Calculated properties

Formula; Space group; Case; Functional; Remark; Result
amorphous InGaZnO4 (cooled at 3 K/ps); -; "O atom (bonded to 1 In, 2 Ga and 1 Zn; 2.64 Å from the defect) at an O vacancy with one H 3.4 Å away (charge -1; as H on metal; the missing O was bonded to 2 Ga and 2 Zn; the metals nearest to the vacant site are Zn at 1.3 Å, Zn at 1.6 Å, Ga at 2.3 Å, In at 2.8 Å and Ga at 3.2 Å)"; r²SCAN; "such values missed their lab check; a learned potential made the glass; it may ionize in a larger cell; metals trap two of the electrons, and in HSE06 such forms are almost never as stable as charge +1"; "C_Q(¹⁷O) 3.58 MHz; electric-field-gradient (EFG) asymmetry η 0.61"
theta-TaN; P-6m2, no. 187; complex formed by a missing tantalum atom and vanadium substituting for tantalum, in the lowest-energy configuration along its migration path; RPBE; not checked against measurements; "relaxation volume ΔV_rel -7.0 Å3; local moment of the impurity atom 0.7 μB; defect-induced change in total magnetic moment 1.3 μB"
reaction Si3H8* → SiH3SiH2SiH2* + H* on Si-terminated NbSi2(10-12) precovered with 3.9 N(CH3)2 per nm²; -; 1.53 nm² of surface per periodic cell; harmonic transition-state theory on RPBE//rev-vdW-DF2; "the layer rearranges into a higher form than its reference, and a lower one may exist; an adsorbate has partly split; an adsorbed state may be short-lived; the surface itself rearranges"; log10(k_rev/s⁻¹) at 300 °C, per site at unit coverages 8.6
α-Al2O3; R-3c, no. 167; (O_i + Hf_Al) complex, charge 0, spin 1/2, about C1 symmetry, nucleus: Al with 6 O at 1.83 to 2.03 Å, 1.91 Å from the atom with the most spin; PBEsol on HSE06 geometries; "this charge is never the stable one; the isotropic part lacks core polarization"; "isotropic hyperfine parameter a for ²⁷Al -10.9 MHz; b(²⁷Al) = (A_∥ − A_iso)/2 0.84 MHz"
amorphous In-Ga oxide (In:Ga = 1:1); -; "O atom (neighbours Ga at 1.82 Å (which has 4 O), Ga at 1.84 Å (4 O), In at 2.24 Å (6 O); 1.98 Å from the defect) at an O vacancy (charge +2; the missing O was bonded to 1 In and 2 Ga; nearest metals Ga at 2.2 Å, Ga at 2.3 Å, In at 2.5 Å, Ga at 2.8 Å and Ga at 3.6 Å)"; r2SCAN with half a core hole; "such values missed their lab check; a learned potential made the glass"; "ΔE_onset (O K-edge XAS, relative to the same atom without the defect) -0.02 eV; centre-of-gravity shift of the O K-edge absorption spectrum with respect to the same atom in the defect-free cell -0.23 eV"
isolated Nb atom on defective free-standing ML 1H-MoSe2 (one V_Se, upper Se sublayer); -; -; HSE06+rVV10 on r2SCAN+rVV10 geometries; "not checked against measurements; from below, a trap on the path costs more to leave; the highest hop lies on one face, not in the crossing; assumes that the spin changes freely"; "E_b(top→bottom) through the sheet, referenced to the landing site 3.74 eV; energy barrier for penetration through the sheet from below, measured from the landing site 0.59 eV"
RhSi; Pnma; Re on Si's site; r²SCAN; -; "net Bader charge of rhenium 0.38 e; Re magnetic moment 0 μB; relaxation volume ΔV_rel 6.0 Å3; shortest rhenium-rhodium distance 2.43 Å; shortest rhenium-silicon distance 2.55 Å"
zinc-blende GaAs; F-43m; N on As's site next to interstitial H, net spin 1 μB at charge 0 and 0 μB at charge -1, in a metastable form at charge 0; HSE; "one vibration describes it poorly; from an extrapolated curve; such values missed their lab check"; Huang–Rhys factor S for relaxation in charge state 0 from the geometry of charge state -1 54
wurtzite GaN; P6_3mc, no. 186; (Li_Ga + Ge_Ga) complex, charge +1, spin 1, about C1 symmetry, nucleus: Ge with 4 N at 1.83 to 1.90 Å, part of the defect, 3.87 Å from the atom with the most spin; HSE; the isotropic part lacks core polarization; "a_iso(⁷³Ge) 0.37 MHz; b(⁷³Ge) (hyperfine tensor with A∥ = a + 2b) -0.04 MHz"
C; Fd-3m; Be on C's site next to S on C's site, charge -1, spin 1/2, about Cs symmetry; PBEsol on HSE06 geometries; -; "sum of Be atomic spin populations 0.01 electrons; sum of C atomic spin populations 0.78 electrons; sum of S atomic spin populations 0.21 electrons"
pristine Si(100) in the p(2×2) buckled-dimer reconstruction after an uptake of 5.1 HBr nm⁻²; -; recoil ejection of SiH2 from the surface, 1.18 nm² cell, 0 K, one simulation of a 6.18 eV kick along the outward normal to the whole SiH2 unit, which is anchored by 2 Si-Si bonds and whose Si sits 2.05 Å below the top atom; r2SCAN molecular dynamics; -; attractive force drawing SiH2 back to the surface after 139.02 fs 0.16 eV/Å
InN (000-1) face covered with adsorbed hydrogen; -; reaction H* + H* → H2(g) (recombinative desorption) at two neighbouring top atoms (N-H and N-H), 0.75 ML H coverage, 1.30 nm² surface cell; r2SCAN+rVV10; -; "transition-state interatomic distance of the H–H bond made in the reaction 0.86 Å; TS bond length of the shorter of the two N–H bonds that are cleaved 1.37 Å; TS bond length of the longer of the two N–H bonds that are cleaved 4.20 Å; lower bound on ν_imag at the transition state 905 cm⁻¹"
short-circuited Mo(110)/ZrO2(001)/Mo(110) capacitor with a polar Pca2_1 film; -; 8 cation planes thick, bcc Mo strained to fit the film, abrupt single-domain model, polarization counted from cubic fluorite, with 1/2 O added and 1/2 H added for each outermost cation at its top interface, polarized toward the top interface, at the interface that the polarization points away from; r2SCAN+rVV10; not checked against measurements; "surface density of contacts between the film's O and the electrode's Mo 18.8 per nm²; closest O(film)···Mo(electrode) contact 2.06 Å; mean contact distance d(O_film–Mo_electrode) 2.18 Å; surface density of contacts between the film's Zr and the electrode's Mo 26.3 per nm²; closest Zr(film)···Mo(electrode) contact 2.93 Å; mean contact distance d(Zr_film–Mo_electrode) 3.41 Å"
unpassivated Ta(110) surface; -; "reaction F* + SiF3* → SiF4 (ligand's removal by a reducing agent's fragment; following SiF4 → SiF3* + F*; the grafted Si is bonded to three Ta of the surface), cell cross-section 1.23 nm² parallel to the surface"; r2SCAN+rVV10; not checked against measurements; activation energy E_a 1.17 eV
monolayer of WS2; -; one impact of a neutral 5 eV Cl atom, incident along the normal, aimed at a point 0.1 Å from the highest W atom, on a line that passes 1.77 Å from S at the top and 1.80 Å from S at the top, slab at 0 K, depths below the host's highest atom, negative above it; r2SCAN molecular dynamics; one trajectory, not a mean; "potential energy gain after 1.3 fs -0.34 eV; potential energy gain after 12.9 fs -0.39 eV; potential energy gain after 24.7 fs 0.21 eV; potential energy gain after 41.2 fs 3.14 eV; potential energy gain after 44.2 fs 3.57 eV; potential energy gain after 75.7 fs 2.64 eV"
InAlP2 (P-4m2) with a substitutional Si concentration of 6.8×10²⁰/cm³ (6.25% of Al lattice sites); -; ordered alloy supercell, periodic charge-neutral doping, pristine r2SCAN lattice constants, SOC not included; HSE06 on r2SCAN geometries; "this method missed its lab check; the sampled k-points may miss some valleys"; "Drude effective mass of the pure host with as many conduction electrons on a homogeneous positive background 0.415 m₀; bare plasma frequency ω_p of the dopant-free host with equally many electrons in jellium 1.50 eV"